Computed values

| crystal | space group | functional | result |
|---|---|---|---|
| InGa4N2As3 | R3m | PET-OMat-S (machine-learned potential) | shear modulus (VRH average) 38.04 GPa; Hill Young's modulus E_H 97.59 GPa; elastic constant C11 126.0 GPa; elastic constant C12 53.35 GPa; elastic constant C13 38.03 GPa; elastic constant C33 163.7 GPa |
| Cd2MnICl5 | Cm | rVV10 | shear modulus (VRH average) 9.53 GPa; Hill Young's modulus E_H 24.88 GPa; highest zone-center phonon frequency of the computed cell 216.6 1/cm; maximum atom-resolved spin moment 4.458 Bohr magnetons; formation energy referenced to the P-31m phases of Cd2MnI6 and Cd2MnCl6 9.421 meV per atom; Poisson's ratio (Voigt–Reuss–Hill average) 0.305 |